Within r2SCAN+U, KAgNi2F6 in P4/mmm is found to have a bulk modulus B_0 of 95 GPa.
ordered Ba0.5Sr0.5Y2O4 in Pmc21 was studied in r²SCAN, where its bulk modulus B_0 equals 124 GPa.
BaSr5O6 in C2/m was studied in r²SCAN, where its bulk modulus B_0 equals 89 GPa.
LiCuGe in P-6m2 was studied in r²SCAN, where its bulk modulus B_0 equals 73 GPa.